Crystal & Symmetry & Functional & Remark & Formation energy [eV/atom] \\
\hline
LiAuMoSe4 & I-4 & OFR2 & - & -0.4 \\
CaTiSb2 & R3m & MS0 & - & -0.6 \\
ZnIn2GeO6 & R3 & MACE-MPA-0 (machine-learned potential) & - & -1.7 \\
AuIrSe2 & R-3m & rSCAN & doubtful: it includes the strain energy of another functional's geometry & -0.3 \\
Pb3Cd2S5 & R-3m & r2SCAN & - & -0.7 \\
RuOF & P3m1 & r2SCAN-L & doubtful: it includes the strain energy of another functional's geometry & -1.2 \\
Y2ScInN4 & P4/mmm & vdW-DF3-opt1 & - & -1.5 \\
MgCd3Te3Se & Pm & r2SCAN & - & -0.7 \\
Cd3HgZn2S6 & P3m1 & PBEsol & - & -0.6 \\
BiInO3 & Pmc21 & r2SCAN & - & -1.5 \\
RuPdAs & F-43m & RPA@r2SCAN & - & -0.2 \\
BaGe2O5 & P-1 & r2SCAN & - & -2.2 \\
GaAl2BSb4 & Pmm2 & BEEF-vdW & - & 0.1 \\
TiAg4Al & Cmmm & PBEsol & - & -0.1 \\
Ni6GeSi2 & P-6 & SevenNet-l3i5 (machine-learned potential) & doubtful: it relaxed to a cell whose proportions differ from the given one's by over 8% & -0.5 \\
Ti8Si5C & I-4 & PET-OMat-S (machine-learned potential) & - & -0.6 \\